First-principles data

- pristine surface of amorphous InGaZnO4, surface Zn atom (bonded to 3 O, and to C of the adsorbate; 1.7 Å below the adsorbate-free surface's top heavy atom) beside reacted MgCp2 (split into C5H5Mg (on O and Zn) and C5H5 (on In)), coverage 0.86 × 10¹⁴ cm⁻²: r2SCAN on r2SCAN+rVV10 geometries (remark: one small patch, and a learned potential made the glass; other products may be lower) Bader charge of Zn (ground state) 1.18 e, Bader charge of Zn (with the core hole, counting its charge) 1.71 e
- ZnO, Sn_Zn–H_i center, charge state +1: r²SCAN Bader charge of Zn (mean over 3 atoms 3.8 Å from the defect's centre) 1.27 e, Bader charge of O (one atom 4.5 Å from the defect's centre) -1.27 e